DFT results

## tetragonal ordered HfSn0.5Si0.5O4 [I-4m2, tetragonal]
AM05 results
remark: doubtful: it includes the strain energy of another functional's geometry
E_f: -2.72 eV atom⁻¹

## monoclinic Sr2HfNbO6 (strontium hafnium niobium oxide) [P2_1/c, monoclinic]
r²SCAN results
remark: doubtful: it includes the strain energy of another functional's geometry
E_f: -3.41 eV atom⁻¹

## monoclinic HfGe2Si3N8 [Pm, monoclinic]
HSE06@PBE results
calculated energy gap: 4.12 eV

## PbSnO2 [P4mm], sheet, 1 layer
rev-vdW-DF2 results
remark: doubtful
ionization energy: 5.81 eV

## trigonal ordered Sn0.5Ge0.5 [P3m1, trigonal], v_Ge[0] (next to 3 Ge and 1 Sn), 32-atom cell, Sn-rich
PBE results
E_f: 0.71 eV

## beta-zirconium nitride bromide, two-dimensional crystal, 1 layer
PBE+D3(BJ) results
conduction band minimum below the vacuum level: 4.61 eV

## Al3PAsSb [P3m1], neutral O interstitial, 24-atom cell, from the pure elements
PBEsol results
remark: doubtful
E_f: -2.45 eV

## tetragonal intermetallic TiMo5(101) [P4/mmm, tetragonal], 12.0 Å film
MACE-MPA-0 (machine-learned potential) results
surface formation energy: 3.07 J m⁻²

## monoclinic Zr2TiPtSi4 (zirconium titanium platinum silicide) [Pm, monoclinic], Zn_Si (next to 2 Si, 2 Ti and 3 Zr), 25% Zn
PBE results
electronic density of states near the Fermi level (within about 0.4 eV): 0.473 states/eV per atom

## hexagonal gadolinia(0001) [P-3m1, trigonal], 17.5 Å film
r²SCAN results
remark: doubtful: it includes the strain energy of another functional's geometry
surface formation energy: 0.87 J m⁻²

## rhombohedral NaLaTe2 (sodium lanthanum telluride) [R-3m, rhombohedral]
PET-OMat-S+D3(BJ) (machine-learned potential) results
E_f: -1.40 eV atom⁻¹

## tetragonal SrSnP (strontium tin phosphide) [P4/nmm, tetragonal]
r²SCAN results
cell parameter a: 4.380 Å
length of lattice vector c: 8.983 Å
crystal density: 4.572 g/cc
mean nearest-neighbor separation: 2.660 Å
minimum nearest-neighbour distance: 2.457 Å
experiment: a = 4.345, c = 8.942 Å (NbCrN type)

## trigonal ordered Mg0.5Cd0.5S [P3m1, trigonal], P_S (next to 1 Cd and 3 Mg), 1 in 18
r²SCAN results
substitutional energy: 3.36 eV

## orthorhombic AuHgTeI [Pmma, orthorhombic]
PBEsol results
crystal density: 8.385 g/cc
mean nearest-neighbor separation: 2.775 Å
cell parameter a: 9.688 Å
cell parameter along the b axis: 4.774 Å
length of lattice vector c: 11.17 Å
mean bond length at the Au site for 5-fold coordination: 2.944 Å

## WMo3S6Se2 [P3m1], neutral S vacancy (site 5 of 6), 36-atom cell, from the pure elements
PBE+D3(BJ) results
E_f: 3.32 eV

## MoAl5 [P6322], neutral H interstitial, 36-atom cell
r²SCAN results
maximum host-atom displacement Δr_max: 0.081 Å